Computed values

| compound | space group | case | functional | remark | result |
|---|---|---|---|---|---|
| (11-2) Co3AlSi5 surface | C2/c | - | the study of adsorption in HSE06+D4 (starting from r²SCAN's structures) | - | ΔE_ads of H (HSE06-D4) -0.49 eV |
| LiBC (lithium borocarbide) | P6_3/mmc | (0001)-oriented surface, slab: large | the study of adsorption in HSE06+D4 (starting from r²SCAN's structures) | - | ΔE_ads of H (HSE06-D4) 0.35 eV |
| (001) Sc2BC2 surface | I4/mmm | - | the study of adsorption in HSE06+D4 (starting from r²SCAN's structures) | - | ΔE_ads of H (HSE06-D4) -0.22 eV |
| Hf3TaSi6As2 | P-1 | (001) surface | the study of adsorption in HSE06+D4 (starting from r²SCAN's structures) | - | ΔE_ads of H (HSE06-D4) -0.16 eV; E_ads of OH (HSE06+D4) 0.43 eV; difference in adsorption energies (H minus OH) at the HSE06-D4 level -0.59 eV |
| Mo15N16 | Cm | (24-1) surface | the study of adsorption in HSE06+D4 (starting from r²SCAN's structures) | on one of two sides that nearly tie | ΔE_ads of H (HSE06-D4) -1.04 eV |